compound  case  functional  remark  result
isolated system of one neutral osmium atom and one neutral bismuth atom  energies in the center-of-mass system, collision at zero impact parameter, lowest state found  scalar-relativistic CCSD(T)  not checked against measurements; lacks spin-orbit coupling, which matters here  turning-point distance for a collision energy of 1 eV 2.033 Å; turning-point distance for a collision energy of 3 eV 1.951 Å; turning-point distance for a collision energy of 100 eV 1.311 Å
an isolated pair of neutral Be and Lu atoms  lowest electronic state found, head-on collision, by centre-of-mass energy  scalar-relativistic ωB97M-V  not checked against measurements  turning-point distance for a collision energy of 1000 eV 0.3815 Å; turning-point distance for a collision energy of 3000 eV 0.2442 Å
isolated system of one neutral magnesium atom and one neutral tin atom  energies in the center-of-mass system, collision at zero impact parameter, lowest state found  scalar-relativistic CCSD(T)  not checked against measurements  turning-point distance for a collision energy of 1 eV 2.119 Å; turning-point distance for a collision energy of 3 eV 1.929 Å; turning-point distance for a collision energy of 10 eV 1.624 Å; turning-point distance for a collision energy of 30 eV 1.310 Å; turning-point distance for a collision energy of 100 eV 1.011 Å; turning-point distance for a collision energy of 1000 eV 0.523 Å
isolated system of one neutral sodium atom and one neutral scandium atom  energies in the center-of-mass system, collision at zero impact parameter, lowest state found  scalar-relativistic LDA  not checked against measurements  turning-point distance for a collision energy of 1 eV 2.012 Å; turning-point distance for a collision energy of 3 eV 1.749 Å; turning-point distance for a collision energy of 10 eV 1.445 Å; turning-point distance for a collision energy of 30 eV 1.168 Å; turning-point distance for a collision energy of 100 eV 0.853 Å; turning-point distance for a collision energy of 300 eV 0.606 Å
an isolated pair of neutral B atoms  lowest electronic state found, head-on collision, by centre-of-mass energy  scalar-relativistic MP2  not checked against measurements  turning-point distance for a collision energy of 1000 eV 0.1623 Å; turning-point distance for a collision energy of 3000 eV 0.0777 Å
isolated system of one neutral nitrogen atom and one neutral zinc atom  energies in the center-of-mass system, collision at zero impact parameter, lowest state found  scalar-relativistic ωB97M-V  not checked against measurements  turning-point distance for a collision energy of 1000 eV 0.3757 Å; turning-point distance for a collision energy of 3000 eV 0.2321 Å
isolated system of one neutral manganese atom and one neutral lutetium atom  energies in the center-of-mass system, collision at zero impact parameter, lowest state found  scalar-relativistic Hartree-Fock  not checked against measurements  turning-point distance for a collision energy of 3 eV 2.095 Å; turning-point distance for a collision energy of 10 eV 1.681 Å; turning-point distance for a collision energy of 30 eV 1.353 Å; turning-point distance for a collision energy of 100 eV 1.055 Å; turning-point distance for a collision energy of 300 eV 0.835 Å; turning-point distance for a collision energy of 1000 eV 0.625 Å
isolated system of one neutral nickel atom and one neutral molybdenum atom  energies in the center-of-mass system, collision at zero impact parameter, lowest state found  scalar-relativistic Hartree-Fock  not checked against measurements  turning-point distance for a collision energy of 3000 eV 0.4244 Å
an isolated pair of neutral Rb and Pd atoms  lowest electronic state found, head-on collision, by centre-of-mass energy  scalar-relativistic MP2  not checked against measurements  turning-point distance for a collision energy of 1 eV 1.929 Å; turning-point distance for a collision energy of 3 eV 1.809 Å; turning-point distance for a collision energy of 10 eV 1.614 Å; turning-point distance for a collision energy of 30 eV 1.396 Å; turning-point distance for a collision energy of 100 eV 1.137 Å; turning-point distance for a collision energy of 300 eV 0.909 Å
isolated system of one neutral fluorine atom and one neutral lutetium atom  energies in the center-of-mass system, collision at zero impact parameter, lowest state found  scalar-relativistic LDA  not checked against measurements  turning-point distance for a collision energy of 1000 eV 0.4874 Å; turning-point distance for a collision energy of 3000 eV 0.3338 Å
isolated system of one neutral cesium atom and one neutral gold atom  energies in the center-of-mass system, collision at zero impact parameter, lowest state found  scalar-relativistic MP2  not checked against measurements  turning-point distance for a collision energy of 1 eV 2.109 Å; turning-point distance for a collision energy of 3 eV 2.002 Å; turning-point distance for a collision energy of 10 eV 1.801 Å; turning-point distance for a collision energy of 30 eV 1.566 Å; turning-point distance for a collision energy of 100 eV 1.287 Å; turning-point distance for a collision energy of 300 eV 1.040 Å
isolated system of one neutral sodium atom and one neutral lutetium atom  energies in the center-of-mass system, collision at zero impact parameter, lowest state found  scalar-relativistic PBE0  not checked against measurements  turning-point distance for a collision energy of 1 eV 2.376 Å; turning-point distance for a collision energy of 3 eV 1.986 Å; turning-point distance for a collision energy of 10 eV 1.596 Å; turning-point distance for a collision energy of 30 eV 1.289 Å; turning-point distance for a collision energy of 100 eV 0.976 Å; turning-point distance for a collision energy of 300 eV 0.731 Å
an isolated pair of neutral Ne and Hg atoms  lowest electronic state found, head-on collision, by centre-of-mass energy  scalar-relativistic r2SCAN  not checked against measurements  turning-point distance for a collision energy of 1000 eV 0.534 Å; turning-point distance for a collision energy of 3000 eV 0.364 Å
isolated system of one neutral magnesium atom and one neutral zirconium atom  energies in the center-of-mass system, collision at zero impact parameter, lowest state found  scalar-relativistic r2SCAN  not checked against measurements; r2SCAN's free Zr atom has a configuration that isn't the lowest in CCSD(T)  turning-point distance for a collision energy of 1 eV 2.201 Å; turning-point distance for a collision energy of 3 eV 1.964 Å; turning-point distance for a collision energy of 10 eV 1.620 Å; turning-point distance for a collision energy of 30 eV 1.309 Å; turning-point distance for a collision energy of 100 eV 0.993 Å
isolated system of one neutral zirconium atom and one neutral iodine atom  energies in the center-of-mass system, collision at zero impact parameter, lowest state found  scalar-relativistic MP2  not checked against measurements  turning-point distance for a collision energy of 10 eV 1.795 Å; turning-point distance for a collision energy of 30 eV 1.566 Å; turning-point distance for a collision energy of 300 eV 0.967 Å; turning-point distance for a collision energy of 1000 eV 0.706 Å; turning-point distance for a collision energy of 3000 eV 0.502 Å
an isolated pair of neutral F and La atoms  lowest electronic state found, head-on collision, by centre-of-mass energy  scalar-relativistic MP2  not checked against measurements  turning-point distance for a collision energy of 1 eV 1.455 Å; turning-point distance for a collision energy of 3 eV 1.412 Å; turning-point distance for a collision energy of 10 eV 1.304 Å; turning-point distance for a collision energy of 30 eV 1.141 Å; turning-point distance for a collision energy of 100 eV 0.929 Å; turning-point distance for a collision energy of 300 eV 0.723 Å
isolated system of one neutral phosphorus atom and one neutral hafnium atom  energies in the center-of-mass system, collision at zero impact parameter, lowest state found  scalar-relativistic PBE0  not checked against measurements  turning-point distance for a collision energy of 1000 eV 0.567 Å; turning-point distance for a collision energy of 3000 eV 0.3983 Å
isolated system of one neutral gallium atom and one neutral thallium atom  energies in the center-of-mass system, collision at zero impact parameter, lowest state found  scalar-relativistic Hartree-Fock  not checked against measurements; lacks spin-orbit coupling, which matters here  turning-point distance for a collision energy of 1 eV 2.185 Å; turning-point distance for a collision energy of 3 eV 1.980 Å; turning-point distance for a collision energy of 10 eV 1.707 Å; turning-point distance for a collision energy of 30 eV 1.444 Å; turning-point distance for a collision energy of 100 eV 1.167 Å
isolated system of one neutral carbon atom and one neutral silver atom  energies in the center-of-mass system, collision at zero impact parameter, lowest state found  scalar-relativistic PBE0  not checked against measurements  turning-point distance for a collision energy of 1000 eV 0.4127 Å; turning-point distance for a collision energy of 3000 eV 0.2655 Å
isolated system of one neutral boron atom and one neutral mercury atom  energies in the center-of-mass system, collision at zero impact parameter, lowest state found  scalar-relativistic LDA  not checked against measurements  turning-point distance for a collision energy of 1000 eV 0.4305 Å; turning-point distance for a collision energy of 3000 eV 0.2814 Å
an isolated pair of neutral Hf and W atoms  lowest electronic state found, head-on collision, by centre-of-mass energy  scalar-relativistic LDA  not checked against measurements  turning-point distance for a collision energy of 300 eV 0.967 Å; turning-point distance for a collision energy of 1000 eV 0.749 Å; turning-point distance for a collision energy of 3000 eV 0.573 Å
isolated system of one neutral argon atom and one neutral gallium atom  energies in the center-of-mass system, collision at zero impact parameter, lowest state found  scalar-relativistic CCSD(T)  not checked against measurements  turning-point distance for a collision energy of 1000 eV 0.514 Å
isolated system of one neutral neon atom and one neutral sodium atom  energies in the center-of-mass system, collision at zero impact parameter, lowest state found  scalar-relativistic LDA  not checked against measurements  turning-point distance for a collision energy of 1000 eV 0.3172 Å; turning-point distance for a collision energy of 3000 eV 0.1856 Å
an isolated pair of neutral P and Zn atoms  lowest electronic state found, head-on collision, by centre-of-mass energy  scalar-relativistic Hartree-Fock  not checked against measurements  turning-point distance for a collision energy of 1000 eV 0.4776 Å; turning-point distance for a collision energy of 3000 eV 0.3191 Å
isolated system of one neutral nitrogen atom and one neutral calcium atom  energies in the center-of-mass system, collision at zero impact parameter, lowest state found  scalar-relativistic CCSD(T)  not checked against measurements; the basis may hold a barely bound electron too tightly  turning-point distance for a collision energy of 300 eV 0.545 Å
isolated system of one neutral chromium atom and one neutral osmium atom  energies in the center-of-mass system, collision at zero impact parameter, lowest state found  scalar-relativistic LDA  not checked against measurements  turning-point distance for a collision energy of 300 eV 0.841 Å; turning-point distance for a collision energy of 1000 eV 0.635 Å; turning-point distance for a collision energy of 3000 eV 0.4581 Å
isolated system of one neutral iron atom and one neutral nickel atom  energies in the center-of-mass system, collision at zero impact parameter, lowest state found  scalar-relativistic LDA  not checked against measurements  turning-point distance for a collision energy of 1 eV 1.487 Å; turning-point distance for a collision energy of 3 eV 1.430 Å; turning-point distance for a collision energy of 10 eV 1.301 Å; turning-point distance for a collision energy of 30 eV 1.129 Å; turning-point distance for a collision energy of 100 eV 0.915 Å; turning-point distance for a collision energy of 300 eV 0.713 Å
an isolated pair of neutral V and Rb atoms  lowest electronic state found, head-on collision, by centre-of-mass energy  scalar-relativistic Hartree-Fock  not checked against measurements  turning-point distance for a collision energy of 3 eV 2.204 Å; turning-point distance for a collision energy of 10 eV 1.736 Å; turning-point distance for a collision energy of 30 eV 1.401 Å; turning-point distance for a collision energy of 100 eV 1.072 Å; turning-point distance for a collision energy of 300 eV 0.816 Å; turning-point distance for a collision energy of 1000 eV 0.566 Å
isolated system of one neutral krypton atom and one neutral cadmium atom  energies in the center-of-mass system, collision at zero impact parameter, lowest state found  scalar-relativistic MP2  not checked against measurements  turning-point distance for a collision energy of 1000 eV 0.671 Å; turning-point distance for a collision energy of 3000 eV 0.4735 Å
an isolated pair of neutral Be and Hf atoms  lowest electronic state found, head-on collision, by centre-of-mass energy  scalar-relativistic MP2  not checked against measurements; lacks spin-orbit coupling, which matters here  turning-point distance for a collision energy of 1 eV 1.869 Å; turning-point distance for a collision energy of 3 eV 1.603 Å; turning-point distance for a collision energy of 10 eV 1.286 Å; turning-point distance for a collision energy of 30 eV 1.038 Å; turning-point distance for a collision energy of 100 eV 0.788 Å
an isolated pair of neutral V and Lu atoms  lowest electronic state found, head-on collision, by centre-of-mass energy  scalar-relativistic Hartree-Fock  not checked against measurements  turning-point distance for a collision energy of 3 eV 2.007 Å; turning-point distance for a collision energy of 10 eV 1.646 Å; turning-point distance for a collision energy of 30 eV 1.355 Å; turning-point distance for a collision energy of 100 eV 1.063 Å; turning-point distance for a collision energy of 300 eV 0.836 Å; turning-point distance for a collision energy of 1000 eV 0.616 Å
an isolated pair of neutral Cu and Ge atoms  lowest electronic state found, head-on collision, by centre-of-mass energy  scalar-relativistic PBE0  not checked against measurements  turning-point distance for a collision energy of 1000 eV 0.562 Å; turning-point distance for a collision energy of 3000 eV 0.3924 Å